G0W0@r²SCAN gives Ba2KO12SrTa2Ti2 [R-3m, rhombohedral] a Fermi-level band narrowing in r2SCAN-based single-shot GW of 8 %, an occupied quasiparticle bandwidth from one-shot GW on r2SCAN of 0.34 eV and a G_0W_0(r²SCAN) QP spectral weight Z at the Fermi energy of 0.56.
G0W0@r²SCAN gives CsF9Ga3 [P6/mmm, hexagonal] a Fermi-level band narrowing in r2SCAN-based single-shot GW of -3 %, an occupied quasiparticle bandwidth from one-shot GW on r2SCAN of 2.07 eV and a G_0W_0(r²SCAN) QP spectral weight Z at the Fermi energy of 0.60.
G0W0@r²SCAN predicts that LiHf2S4 [Fd-3m] has a Fermi-level band narrowing in r2SCAN-based single-shot GW of 2 %, an occupied quasiparticle bandwidth from one-shot GW on r2SCAN of 0.82 eV and a G_0W_0(r²SCAN) QP spectral weight Z at the Fermi energy of 0.64.